First-principles data

Compound, Space group, System, Functional, Remark, Energy of substitution [eV]
ZrTiTe4, P2/m, "Sn substituting for Te (next to 1 Ti and 2 Zr), 1 in 16", LDA, doubtful: it includes the strain energy of another functional's geometry, 1.58
AlV₂C MAX phase, #194, "point defect Sb_Al, 1 of 8 replaced", PET-OMat-S (machine-learned potential), -, 0.82
Pt₃MnY₂Si₄, #115, "point defect Mg_Mn, 1 of 4 replaced", r2SCAN, "doubtful: the cells may be in different spin or electronic states, so their differences needn't come from the stated change", -2.57
Ag₃Au₈Sr, #8, "point defect Zn_Ag (next to 3 Ag, 12 Au and 1 Sr), 1 of 9 replaced", MACE-MPA-0 (machine-learned potential), -, 0.04